Computed values

When MnFe2Pt4Ni5 (Pmmm) (-1% uniaxial strain along [100]) is calculated with PBEsol, the volume is 12.4 Å³/atom.